compound; symmetry; system; method; remark; formation energy [eV per atom]; measured
orthorhombic Hf₂Zr₃C₂N₃; Immm; -; vdW-DF-C09; doubtful: it includes the strain energy of another functional's geometry; -1.81; -
Cd2Zn2SnGeO8; Pmm2; -; DFT-PBEsol; -; -1.47; -
tetragonal Ba₃SrIn₂Ta₂O₁₂; I4mm; -; MACE-MPA-0 (machine-learned potential); -; -2.76; -
hexagonal AgAl₃; P6̄m2; -; PET-MAD-S 1.6 (machine-learned potential); -; 0.00; -
cubic Al₃GaAs₄; P4̄3m; -; PET-OMAD-S (machine-learned potential); -; -0.40; -
B1 MgS; -; -; PET-OMat-S (machine-learned potential); -; -1.43; formation enthalpy = -346 kJ/mol (298.15 K)
orthorhombic Zn₄SeTe₃; Amm2; -; PBE+D3(BJ); doubtful: it includes the strain energy of another functional's geometry; -0.44; -
AlAsO4; P3121; -; DFT (LDA); doubtful: it includes the strain energy of another functional's geometry; -2.18; formation enthalpy = -1431.1 kJ/mol (298.15 K)
monoclinic GeCSi₃; Cm; -; SevenNet-0 (machine-learned potential); -; 0.26; -
NbPO5; P4/nmm; -; LAK; -; -2.82; -
thortveitite-type In2Ge2O7; C2/m; -; DFT (LDA); doubtful: it includes the strain energy of another functional's geometry; -1.89; -
Ge9Sn2C; Cm; -; SevenNet-l3i5 (machine-learned potential); -; 0.20; -
HfTiSi2; Pmn21; -; DFT-PBE; doubtful: it includes the strain energy of another functional's geometry; -0.78; -
orthorhombic WVS₄; Pmmn; -; MACE-MPA-0 (machine-learned potential); doubtful: it includes the strain energy of another functional's geometry; -0.81; -
Bi5SbSe4Te5; P3m1; -; PBEsol+D3; doubtful: it includes the strain energy of another functional's geometry; -0.24; -
half-Heusler ScAuSn; -; -; DFT-PBE; doubtful: it includes the strain energy of another functional's geometry; -0.77; -
SnGeSeTe; R3m; -; DFT-PBEsol; doubtful: it includes the strain energy of another functional's geometry; -0.24; -
tetragonal Sr₄Nb₂TiPbO₁₂; P4/mmm; -; revPBE; doubtful: it includes the strain energy of another functional's geometry; -2.46; -
hexagonal AlB₃N₄; P6₃mc; -; DFT-PBE; -; -0.99; -
orthorhombic Na₂La₂Sb₂O; Imm2; -; DFT-PBE; -; -1.41; -
monoclinic Sb₂STe₂; C2/m; nanosheet, 1 monolayer; PBE+D3(BJ); -; -0.09; -
monoclinic TiTaGeSi₃; C2; -; PET-OMAD-S (machine-learned potential); -; -0.57; -
monoclinic AlInGa₂Sb₄; Pm; -; MACE-MPA-0 (machine-learned potential); -; -0.15; -
trigonal BaCoO₂; P3₁21; -; DFT (LDA); -; -1.91; -
WMoTe4; Cm; -; r²SCAN+rVV10; -; -0.19; -
monoclinic Ga₂Al₂Sb₃As; Pm; -; DFT (LDA); -; -0.19; -
2H-WTe₂; P6₃/mmc; -; DFT-PBE; doubtful: it includes the strain energy of another functional's geometry; 0.04; WTe2 (Pmn21): formation enthalpy = -0.131 eV/atom (single crystal, 298.15 K, fluorine combustion calorimetry)
trigonal HfSTe; P3m1; -; DFT (LDA); doubtful: it includes the strain energy of another functional's geometry; -1.24; -
tetragonal Sr₂HfZrS₆; I4/m; -; DFT (LDA); -; -1.95; -
WTi3O8; C222; -; DFT-r2SCAN; doubtful: it includes the strain energy of another functional's geometry; -2.95; -
orthorhombic NaGeNO; Pca2₁; -; MACE-MPA-0+D3(BJ) (machine-learned potential); -; -1.21; -
cubic Li₂PdGa; F4̄3m; -; PET-MAD-S 1.6 (machine-learned potential); -; -0.55; -